(101) AlNiHf4 surface in P4/mcc, 6.1 Å thick by DFT (r2SCAN) → mean distance to the nearest neighbour 2.638 Å, distance between the film's outermost nuclei 4.638 Å, shortest distance between two atoms 2.508 Å
ordered Hf0.125Zr0.875N in P-6m2 by BLYP → density of states within about 0.4 eV of the Fermi level 0.282 states/eV per atom
(110) Ga2GeSe surface in I-42d, 4.0 Å thick by hybrid DFT (HSE06) → calculated band gap 1.99 eV
Ir3Zr5 in P63/mcm, nickel substitutional on iridium, 1 in every 12 substituted by DFT (r2SCAN) → lattice constant a 8.040 Å, lattice constant c 5.501 Å, mean distance from the doped site to its 11 nearest neighbours 2.916 Å, change in volume per atom -0.392 %
ordered W0.2Mo0.8S2 in Cm, ultrathin sheet, 1L by r²SCAN+D3(BJ) → energy of formation -0.97 eV/atom
PtSSe in C2/m, ultrathin sheet, 2-layer slab by r²SCAN+D3(BJ) → electron affinity 4.70 eV
SrZnGa2Sn in Imm2 by rMS-RPBEl → calculated band gap 0.00 eV
(10-10) Al4AgLaGe2 surface in R-3m, 6.1 Å thick by DFT-PBEsol → surface energy 1.20 J/m2
(11-20) Zn2SrF6 surface in P-31m, 8.0 Å thick by optB88-vdW → ionization energy 8.08 eV
URhIn in P-62m by hybrid DFT (HSE06) → calculated band gap 0.00 eV
MnNa2TeO6 in R3, chromium substitutional on manganese, 1 in every 4 substituted by DFT (r2SCAN) → lattice constant a 5.119 Å, lattice constant c 15.84 Å, mean distance from the doped site to its 6 nearest neighbours 1.928 Å, change in volume per atom 0.311 %
Sn6CuAu3Ni2 in P-31m by r²SCAN+SOC → density of states within about 0.4 eV of the Fermi level 0.390 states/eV per atom
CoNi7Si2Ge2 in Pm by DFT-PBEsol → density of states within about 0.4 eV of the Fermi level 0.466 states/eV per atom
(100) GaB2P3 surface in Imm2, 6.7 Å thick by hybrid DFT (HSE06) → calculated smallest direct gap 1.312 eV
CaLiSi2 in Pnma, magnesium substitutional on lithium, with 25% magnesium by SG4 → density of states within about 0.4 eV of the Fermi level 0.258 states/eV per atom
CuAg3F8 in R-3m, zinc substitutional on copper, 1 in every 4 substituted by r²SCAN+rVV10 → substitution energy -1.82 eV
Cd5SSe2Te2 in Cm by PBEsol+D3 → mean electron mass 0.06 m_e
Zn4Mg8Sr in I4/mmm, neutral strontium-site vacancy, 52-atom host supercell, chemical potentials taken from the elemental phases by vdW-DF-cx (remark: doubtful: it includes the strain energy of another functional's geometry) → defect formation energy 2.67 eV
LaCrP2O8 in P-3 by hybrid DFT (HSE06) → calculated widest gap near the Fermi level 5.393 eV, calculated gap between filled and empty levels 5.393 eV, largest spin moment on one atom 2.852 μB
2H delafossite AlCuO2, antimony substitutional on copper, 1 in every 8 substituted by TASK (remark: doubtful: the moment doesn't fit the electron count, so bands are partly filled on this k-mesh) → calculated widest gap near the Fermi level 1.242 eV, calculated gap between filled and empty levels 0.000 eV
Ta2Si in I4/mcm, rhodium substitutional on silicon, 1 in every 8 substituted by r²SCAN+SOC → substitution energy 0.80 eV
ZnIr3Y2 in R-3m, rhodium substitutional on iridium, 1 in every 12 substituted by DFT (LDA) → density of states within about 0.4 eV of the Fermi level 0.715 states/eV per atom
CoMn2Ge in F-43m, silicon substitutional on germanium, 1 in every 8 substituted by DFT (r2SCAN) (remark: doubtful: the run may have ended in a false, metastable or unconverged electronic or spin state) → density of states within about 0.4 eV of the Fermi level 0.626 states/eV per atom, spin polarisation near the Fermi level -41.25 %
BiMnO4 in Cmmm, magnesium substitutional on manganese, 1 in every 4 substituted by DFT-PBEsol → density of states within about 0.4 eV of the Fermi level 0.200 states/eV per atom, spin polarisation near the Fermi level 5.46 %, net spin moment of the cell 8.867 μB, largest spin moment on one atom 2.648 μB
MoTe2 in P-6m2, ultrathin sheet, 2-layer slab by r²SCAN+rVV10 → hole mass (harmonic mean over directions) 0.629 m_e
AlAuTa2 in Immm, platinum substitutional on gold, 1 in every 9 substituted by DFT (r2SCAN) → substitution energy -1.05 eV
Zr4Mg3 in P63/m, tin substitutional on magnesium, 1 in every 12 substituted by r²SCAN+SOC → density of states within about 0.4 eV of the Fermi level 0.767 states/eV per atom
Al2AgSrSi in Imm2 by vdW-DF-C09 (remark: doubtful: it includes the strain energy of another functional's geometry) → energy of formation -0.39 eV/atom
Sc8As4S3 in C2/m, neutral arsenic on the sulfur site (site 1 of 2), 30-atom simulation cell by DFT (r2SCAN) → density of states within about 0.4 eV of the Fermi level 0.388 states/eV per atom
GdCuO2 in P63/mmc by OFR2 → largest spin moment on one atom 6.629 μB
Na2HSI in P-1, Se substituting for S, 1 in 6 by DD-RSH-CAM → calculated widest gap near the Fermi level 5.727 eV, calculated gap between filled and empty levels 5.727 eV
Zr4N5 in C2/m, neutral nitrogen-site vacancy (6-fold site), 27-atom simulation cell by r²SCAN+SOC → density of states within about 0.4 eV of the Fermi level 0.270 states/eV per atom